| crystal | symmetry | system | theory | Seebeck coefficient with 10¹⁹ holes per cm³ at 600 K by AMSET [μV/K] |
|---|---|---|---|---|
| Cs3Au3Sb2 | R-3m | temperature: 600, carriers: holes, doping: 19 | AMSET in r2SCAN with spin-orbit coupling | 491 |